First-principles data

| compound | space group | method | magnetization M [μ_B/atom] |
|---|---|---|---|
| Fe₃SbTi₂ | P-3m1 | PBEsol | 0.17 |
| BaBi₂O₄ | C2/m | r²SCAN+U | 0.00 |
| AsS₃Sc₄ | I4/mmm | r²SCAN+rVV10 | 0.00 |
| Al₃CoO₆ | Ia-3 | HSE06 | 0.00 |